Simulation summary

Within PBE+D4, a nanosheet of bismuth telluride iodide [P3m1, no. 156] (2-layer) is found to have an energy of cleavage of 0.32 J/m2.
A sheet of WSSe [P-3m1] (2 layers) was studied in PBE+D3(BJ), where its energy of cleavage equals 0.56 J/m2.
Within PET-OMAD-S+D3(BJ) (machine-learned potential), a nanosheet of 1T-hafnium diselenide (layer count 1) is found to have an energy of cleavage of 0.71 J/m2.
Within r²SCAN+D3(BJ), a nanosheet of germanium(IV) sulfide [P42/nmc, no. 137] (2-layer) is found to have an energy of cleavage of 0.30 J/m2.
Within DFT (LDA), a nanosheet of ordered AlSe0.5S0.5 [P63mc, no. 186] (3-layer) is found to have an energy of cleavage of 0.15 J/m2.
A sheet of LiOH [P4/nmm] (3 layers) was studied in SevenNet-l3i5+D3(BJ) (machine-learned potential), where its energy of cleavage equals 0.46 J/m2.
A nanosheet of thallous oxide [R-3m, no. 166] (4-layer) was studied in rVV10, where its energy of cleavage equals 0.44 J/m2.
A nanosheet of ordered InTe0.5Se0.5 [P63mc, no. 186] (2-layer) was studied in MACE-MPA-0+D3(BJ) (machine-learned potential), where its energy of cleavage equals 0.31 J/m2.